First-principles data

a Si dangling bond (backed by two C and one N) near the interface of nitrided SiO2 on 4H-SiC(11-20), 0.6 Å into the 4H-SiC from interface 2, total charge 0, reaction: Si• + H2 → Si-H + H | HSE06 (remark: one path at one site in one model; a doubtful saddle; no saddle lies above both ends; this method missed its lab check) | forward reaction barrier 0.49 eV
a-InGaZnO (In:Ga:Zn = 1:3:2), O atom (bonded to 1 In, 1 Ga and 1 Zn at 1.80 to 2.11 Å), pristine structure from quench run 3 | r2SCAN (remark: such values missed their lab check; a learned potential made the glass) | ¹⁷O quadrupolar coupling constant C_Q 5.17 MHz | electric field gradient asymmetry parameter 0.70